First-principles data

Within HSE06+BSE, 2H-WTe2 (pressure: 4 GPa) is found to have an optical transition energy (median) of 3.313 eV.